Computed values

compound & case & method & remark & E(solute at its most stable site on either fracture surface) − E(solute on a substitutional site in bulk W) [eV] \\
\hline
Ti-doped Σ3 (111)[1-10] symmetric tilt grain boundary in bcc W & one impurity atom per 0.70 nm² & DFT-r2SCAN & not checked against measurements & -0.48 \\